Simulation summary

## RuTi (Pm-3m, no. 221), Fe substitutional on Ti
r²SCAN results
QTAIM atomic charge q(Fe): 0.48 e
Fe site moment, m(Fe): 3.40 μ_B
trace of the relaxation volume tensor: -2.3 Å3
minimum Fe-Ru distance: 2.67 angstrom
minimum Fe-Ti distance: 3.02 angstrom